First-principles data

Compound & Theory & Remark & Defect formation energy at the boundary minus that of the same defect in bulk WSi2 [eV] \\
\hline
diffusion of the W vacancy along the (112)[1-10] symmetric tilt grain boundary in C11b WSi2 & DFT-r2SCAN & not checked against measurements & -0.79 \\